{"compound": "PbSi2CGe2", "space_group": "Imm2", "method": "GGA-PBE", "lowest optical phonon at the zone centre (negative if imaginary) [cm⁻¹]": 40.43}
{"compound": "LaTaN2O", "space_group": "Fmmm", "system": "+2% uniaxial strain along [010], other dimensions held", "method": "GGA-PBE", "remark": "doubtful", "electron effective mass [m_e]": 0.29}
{"compound": "WBi2O6", "space_group": "Cmce", "system": "+2% uniaxial strain along [001], other dimensions held", "method": "GGA-PBEsol", "mean distance to the nearest neighbour [Å]": 2.057, "shortest distance from O to its first shell of neighbours [Å]": 1.892, "longest distance from O to its first shell of neighbours [Å]": 2.384}
{"compound": "AlGa2YN4", "space_group": "Pm", "method": "GGA-PBE", "volume [Å³/atom]": 13}
{"compound": "ordered Sn1.5Ge0.5C", "space_group": "P3m1", "system": "-1.2% biaxial strain in the (0001) plane", "method": "GGA-PBEsol", "remark": "doubtful", "energy relative to the unstrained cell [meV/atom]": 3.681}
{"compound": "MnP-type NiGe", "system": "+0.8% biaxial strain in the (001) plane", "method": "GGA-PBE", "longest distance from Ni to its first shell of neighbours [Å]": 2.814, "strain normal to the (001) plane [%]": -0.853}
{"compound": "Al3As2Sb", "space_group": "P3m1", "system": "-0.5% biaxial strain in the (0001) plane", "method": "LDA", "calculated smallest direct gap [eV]": 0.469}
{"compound": "Al6Se5S", "space_group": "Cm", "method": "r2SCAN+rVV10", "hole mass (harmonic mean over directions) [m_e]": 0.472}
{"compound": "CdPb2Cl6", "space_group": "P3m1", "method": "PBE0@PBE", "calculated band gap [eV]": 4.5}
{"compound": "Ti2HfBaO7", "space_group": "Imma", "system": "at 8 GPa", "method": "r²SCAN", "remark": "doubtful: the result may have an error that comes from the set-up or the analysis", "electron effective mass [m_e]": 0.93}
{"compound": "KLi4VO5", "space_group": "P-1", "method": "PBE+U", "largest spin moment on one atom [μB]": 0.000}
{"compound": "AuPAsBr", "space_group": "R3m", "method": "PET-OMAD-S+D3(BJ) (machine-learned potential)", "formation energy [eV/atom]": 0.1}